First-principles data

| crystal | space group | functional | result |
|---|---|---|---|
| BaRhSnGe2 | I4mm | r²SCAN | DOS at EF with SOC 0.34 per eV per atom |
| LaNiPtSn2 | P21/m | r²SCAN | energy width ΔE of the hyperbolic window 0.00 eV; average interband contribution to Im(ε) in the 800–2500 nm range 34 |
| Ba5Bi4 | Cmce | r2SCAN+rVV10 | shortest Bi–Bi distance 3.07 Å; nearest-neighbour Ba–Bi distance 3.54 Å |
| YPt5Ge2 | Immm | r²SCAN | n(Y 4d) per atom summed over filled states 1.9; normalized first moment of the occupied Y 4d projected density of states about EF -3.23 eV; n(Pt 5d) per atom summed over filled states 9.0; normalized first moment of the occupied Pt 5d projected density of states about EF -3.89 eV; n(Ge 4s) per atom summed over filled states 1.4; normalized first moment of the occupied Ge 4s projected density of states about EF -10.12 eV |
| Rb3TlS3 | C2/m | r2SCAN+rVV10 | E(VB) − E(VB−1) 0.00 eV |
| La5CoSi2 | Pbam | r²SCAN | average interband contribution to Im(ε) in the 800–2500 nm range 33 |
| Ga2GeBr6Cl2 | P-3 | r2SCAN+rVV10 | electron density-of-states effective mass 0.55 m_e; Nc at 300 K 1e+19 cm^-3; splitting between the lowest and second-lowest conduction bands 0.76 eV; mh* 2.8 m_e; effective hole mass for density of states calculations 7.9 m_e; hole effective density of states (Nv) at 300 K 5.6e+20 cm^-3 |
| Ca2Mg2Cu3 | C2/m | r²SCAN | interband part of Im ε(ω) at a photon energy of 0.5 eV 114; interband part of Im ε(ω) at a photon energy of 0.75 eV 53; interband part of Im ε(ω) at a photon energy of 1 eV 29; interband part of Im ε(ω) at a photon energy of 1.25 eV 17; interband part of Im ε(ω) at a photon energy of 1.5 eV 11; interband part of Im ε(ω) at a photon energy of 2 eV 7.0 |